When PbLiCsF6 [#149] is calculated with r2SCAN meta-GGA, the field gradient Vzz (Cs) is -9.07 ×10²¹ V/m², the field gradient's asymmetry (Cs) is 0.00, the quadrupole coupling size (Cs) is 0.753 MHz, the highest NQR line (Cs) is 0.161 MHz, the field gradient Vzz (Li) is -0.048 ×10²¹ V/m² and the field gradient's asymmetry (Li) is 0.00.